DFT results

GaBiAsSb (#160)
functional: MACE-MPA-0 (machine-learned potential)
bulk modulus: 39 GPa

BiLiSeTe (#31)
functional: PBEsol
mean electron effective mass: 0.29 electron masses

CdHgS2 (R3m)
functional: HSE06
theoretical smallest direct gap: 1.163 eV

Al₇NiPt₂Ru₄ (#99), uniaxial ε_[110] = +2.4%, ε⊥ = 0
functional: PBEsol
density of states within about 0.4 eV of the Fermi level: 0.458 states/eV per atom
energy relative to the unstrained cell: 8.031 meV/atom
uniaxial stress, positive in tension: 7.990 GPa

GeSi3 (Pmn21), +1.5% biaxial strain in the (001) plane, other dimensions held
functional: GFN1-xTB (tight binding)
hole mass (harmonic mean over directions): 0.255 m_e
energy relative to the unstrained cell: 5.508 meV/atom
mean in-plane stress, positive in tension: 2.487 GPa

Ti3Cu2Al2 (I4mm), -4.5% biaxial strain in the (001) plane
functional: EAM (force field)
remark: doubtful: it relaxed to a cell whose proportions differ from the given one's by over 8%
volume: 15.5 Å³ per atom

Ni₂AsSb (#187), under 2 GPa
functional: PBE+D2
volume: 15.4 Å³ per atom

Mo₂SSe₂Te (#156), uniaxial strain ε = -1.5% along [0001]
functional: PBE+D3(BJ)
energy relative to the unstrained cell: 1.236 meV/atom
uniaxial stress, positive in tension: -1.137 GPa

Al₆TaTi (#65), +1.5% isotropic strain within the (010) plane
functional: r2SCAN
theoretical band gap: 0.00 eV

VCsBr₃ (#194), (101̄0) biaxial strain, ε∥ = +4.5%, ε⊥ = 0
functional: SevenNet-l3i5 (machine-learned potential)
remark: not the ground state; without LO-TO splitting
highest zone-center phonon frequency: 206 cm⁻¹

SnSi4C5 (I-4m2), +5.4% shear strain between [100] and [001]
functional: PBE
remark: doubtful
static dielectric constant: 11.4

LaYAl2O6 (R32), +3.6% uniaxial strain along [11-20]
functional: r2SCAN
long-wavelength refractive index (mean over directions): 2.036